- the reaction Mo(cyclo[C(CH2)CHCHCHCHCH])(PhMe)* → Mo(PhMe)* + cyclo[C(CH2)CHCHCHCHCH]* on Mo(110): harmonic transition-state theory on RPBE//rev-vdW-DF2 (remark: an adsorbate's ring lies on the surface, and has nearly left its metal) log10 of the forward rate constant in s⁻¹ at 200 °C 7.8, log10 of the forward rate constant in s⁻¹ at 300 °C 8.8, log10 of the forward rate constant in s⁻¹ at 400 °C 9.5, log10 of the reverse reaction rate per site in s⁻¹ at unit coverages and 300 °C 2.1